Computed values

Crystal, Space group, Case, Method, Remark, Result
BiSbTe₃, P2/m, "Rh-for-Sb substitution, an ordered alloy, in the growth that favours it most, with chemical potentials relative to the elements of -1.4 eV for Rh and -0.27 eV for Sb", r2SCAN+rVV10 with HSE06 band edges, an unsure finite-size correction; not checked against measurements, defect formation energy of the 0 charge state for EF at the valence band edge 1.10 eV; E_form (EF at midgap) 1.10 eV
stibnite antimony trisulfide, -, "Ga-for-Sb substitution, on the 4c site with 5 S neighbours at a mean 2.70 Å, with the pure elements as reservoirs", HSE06, a lower state may be missing; not checked against measurements, defect formation energy of the -2 charge state for EF at the valence band edge 2.49 eV
ordered Ga₀.₂₅Al₀.₇₅P, P-43m, "interstitial Ni, an ordered alloy, in the growth that favours it most, with chemical potentials relative to the elements of -0.47 eV for Ni", r2SCAN with HSE06 band edges, a lower state may be missing; not checked against measurements, defect formation energy of the +2 charge state for EF at the valence band edge 0.72 eV; defect formation energy of the +1 charge state for EF at the valence band edge 0.84 eV; defect formation energy of the 0 charge state for EF at the valence band edge 1.54 eV; E_form (EF at midgap) 1.54 eV
ordered Mg₀.₇₅Cd₀.₂₅Te, P-43m, "interstitial Ag, an ordered alloy, with the pure elements as reservoirs", HSE06, a lower state may be missing; the guest may have taken a host atom's site; not checked against measurements, defect formation energy of the -1 charge state for EF at the valence band edge 4.28 eV
YAG (Y3Al5O12), Ia-3d, "Re on Al's site, on the 16a site with 6 O neighbours at a mean 1.92 Å, in the growth that favours it most, with chemical potentials relative to the elements of 0 eV for Re and -4.69 eV for Al", r2SCAN with HSE06 band edges, not checked against measurements, defect formation energy of the +2 charge state for EF at the valence band edge -4.61 eV; defect formation energy of the +1 charge state for EF at the valence band edge -2.41 eV; defect formation energy of the 0 charge state for EF at the valence band edge 2.50 eV; defect formation energy of the -1 charge state for EF at the valence band edge 7.97 eV; defect formation energy of the -2 charge state for EF at the valence band edge 13.63 eV; E_form (EF at midgap) 0.72 eV
2H-molybdenum diselenide, P6₃/mmc, "Pd-for-Mo substitution, in the growth that favours it most, with chemical potentials relative to the elements of -0.55 eV for Pd and -1.84 eV for Mo", r2SCAN+rVV10 with HSE06 band edges, not checked against measurements, defect formation energy of the +2 charge state for EF at the valence band edge 2.85 eV; defect formation energy of the +1 charge state for EF at the valence band edge 2.49 eV; defect formation energy of the 0 charge state for EF at the valence band edge 2.76 eV; defect formation energy of the -1 charge state for EF at the valence band edge 3.44 eV; defect formation energy of the -2 charge state for EF at the valence band edge 4.71 eV; E_form (EF at midgap) 2.75 eV
ordered In₀.₇₅Al₀.₂₅As, P-43m, "Au-for-Al substitution, an ordered alloy, in the growth that favours it most, with chemical potentials relative to the elements of 0 eV for Au and -1.19 eV for Al", r2SCAN+rVV10 with HSE06 band edges, a lower state may be missing; not checked against measurements, defect formation energy of the 0 charge state for EF at the valence band edge 1.60 eV; E_form (EF at midgap) 1.60 eV
cubic SrTiO3, Pm-3m, "Zn on Ti's site, in the growth that favours it most, with chemical potentials relative to the elements of -2.18 eV for Zn and -8.87 eV for Ti", r2SCAN with HSE06 band edges, not checked against measurements, defect formation energy of the 0 charge state for EF at the valence band edge 2.57 eV
luzonite Ga₀.₇₅Al₀.₂₅As, P-43m, "O-for-As substitution, an ordered alloy, in the growth that favours it most, with chemical potentials relative to the elements of -5.28 eV for O and -0.9 eV for As", r2SCAN with HSE06 band edges, not checked against measurements, defect formation energy of the +1 charge state for EF at the valence band edge 2.76 eV; defect formation energy of the 0 charge state for EF at the valence band edge 3.76 eV; defect formation energy of the -1 charge state for EF at the valence band edge 4.71 eV; E_form (EF at midgap) 3.59 eV
Si2ON2, Cmc21, "Cl on N's site, with the pure elements as reservoirs", HSE06, not checked against measurements, defect formation energy of the +2 charge state for EF at the valence band edge -0.03 eV
2H-MoS2, P63/mmc, "interstitial Pd, in the growth that favours it most, with chemical potentials relative to the elements of -0.01 eV for Pd", r2SCAN+rVV10 with HSE06 band edges, a lower state may be missing; the defect may not keep this charge in a larger cell; not checked against measurements, defect formation energy of the -1 charge state for EF at the valence band edge 3.13 eV
arsenic triselenide, C2/m, "Te-for-Se substitution, on the 4i site with 3 As neighbours at a mean 2.62 Å, in the growth that favours it most, with chemical potentials relative to the elements of -0.01 eV for Te and -0.2 eV for Se", r2SCAN+rVV10 with HSE06 band edges, not checked against measurements, defect formation energy of the +2 charge state for EF at the valence band edge 0.33 eV
ordered AlSb₀.₁₂₅As₀.₈₇₅, F-43m, "interstitial Mg, an ordered alloy, in the growth that favours it most, with chemical potentials relative to the elements of -0.5 eV for Mg", r2SCAN with HSE06 band edges, a lower state may be missing; the guest may have taken a host atom's site; not checked against measurements, defect formation energy of the 0 charge state for EF at the valence band edge 2.68 eV
InAl3As4, P-43m, "vanadium (V, which isn't a vacancy) on In's site, an ordered alloy, in the growth that favours it most, with chemical potentials relative to the elements of -1.33 eV for V and -0.78 eV for In", r2SCAN with HSE06 band edges, the defect may not keep this charge in a larger cell; not checked against measurements, defect formation energy of the +2 charge state for EF at the valence band edge 1.55 eV
ordered In₀.₂₅Al₀.₇₅P, P-43m, "Sb-for-P substitution, an ordered alloy, in the growth that favours it most, with chemical potentials relative to the elements of 0 eV for Sb and -0.26 eV for P", r2SCAN with HSE06 band edges, not checked against measurements, defect formation energy of the +1 charge state for EF at the valence band edge 0.81 eV; defect formation energy of the 0 charge state for EF at the valence band edge 1.01 eV; E_form (EF at midgap) 1.01 eV
tetragonal lead titanate, -, "Ir-for-Ti substitution, in the growth that favours it most, with chemical potentials relative to the elements of 0 eV for Ir and -7.22 eV for Ti", r2SCAN with HSE06 band edges, a lower state may be missing; not checked against measurements, defect formation energy of the -2 charge state for EF at the valence band edge 5.85 eV; defect formation energy of the -3 charge state for EF at the valence band edge 8.54 eV